| crystal | space group | functional | energy of formation [eV/atom] |
|---|---|---|---|
| CoGaAl | Cmmm | r²SCAN | -0.29 |
| V₂Ba₂Se₅ | P1̄, No. 2 | r²SCAN | -1.58 |
| NiK₂O₃ | C2/c, No. 15 | r²SCAN | -1.26 |
| MoZrBa₂O₆ | Cm, No. 8 | r2SCAN+U | -3.16 |
| Nb₃ZrLaCa₃O₁₂ | Pc, No. 7 | r²SCAN | -3.18 |
| ZnMgS₂ | Pmc2₁, No. 26 | r2SCANh | -1.34 |
| RuAu₂O₃ | C2/m, No. 12 | r²SCAN | -0.46 |
| Cr5B | Pmmn | r²SCAN | -0.12 |
| WYBa₃As₅ | C2/c, No. 15 | r²SCAN | -1.12 |
| Y₂Eu₂Se₅ | Pbam, No. 55 | r²SCAN | -2.25 |
| ZnCuBaF₇ | P2₁/m, No. 11 | r²SCAN | -2.75 |
| Ti2TaC3 | Pnma | r²SCAN | -0.95 |
| CuAgK₂F₆ | P2₁/c, No. 14 | r2SCAN+U+rVV10 | -2.23 |
| MoVTi₂Te₅ | C2/m, No. 12 | r2SCAN+rVV10 | -0.59 |
| Sc₃Se₅ | P1̄, No. 2 | r2SCAN+rVV10 | -1.82 |
| IrCu₂Sr₂O₅ | C2/c, No. 15 | r²SCAN | -1.62 |
| Ga₅Cr₃Sr | P4/nmm, No. 129 | r²SCAN | -0.24 |
| Cu₂TbAg₆K₅F₃₂ | C2, No. 5 | HSE | -1.85 |
| Ga₂C | C2, No. 5 | r²SCAN | 0.03 |
| GaSiBO₅ | P1, No. 1 | r²SCAN | -2.54 |
| Ge₂SeS | R3m, No. 160 | rev-vdW-DF2 | -0.27 |
| Fe₂Mg₂Se₅ | C2/m, No. 12 | r2SCAN+rVV10 | -0.79 |
| Sr2VO4F | P-1 | r2SCAN+rVV10 | -3.36 |
| MnMoHf | Imma, No. 74 | r²SCAN | -0.14 |